Computed values

## Al5W in P6322, W on Al's site paired with one Al vacancy
PBEsol + transition-state theory with r²SCAN vibrations results
remark: the same calculation in r2SCAN missed its lab check on diffusion in compounds; a lower path may exist
log10 of the defect's own diffusion coefficient in cm²/s at 300 °C (in the basal plane): -19.0

## silver cluster (n = 2) on a bare MgO(100) substrate, unreacted with the surface
r²SCAN+rVV10 results
remark: this method missed its lab check
energy of the heaped or upright form less the flat-lying form: -0.11 eV

## gaseous Ga(acac)2⁻, singlet, rearranged, anion of: bis(acetylacetonato)gallium
ωB97M-V//ωB97X-D3(BJ) results
electronic energy of the triplet relative to the singlet: 0.94 eV

## F on O's site in amorphous In-Ga-Zn oxide (In:Ga:Zn = 1:1:2), at an O site originally bonded to Zn at 1.98 Å, In at 2.11 Å, Zn at 2.13 Å, In at 2.21 Å
HSE06 hybrid DFT results
remark: a learned potential made the glass; not checked against measurements; one site in one model
reaction energy of filling the O vacancy (negative if favourable) (from ½F2, charge 0 when empty and +1 when filled, Fermi level at the conduction band minimum): -4.17 eV
reaction energy of filling the O vacancy (negative if favourable) (from ½F2, charge +2 when empty and +1 when filled, Fermi level at the conduction band minimum): -4.93 eV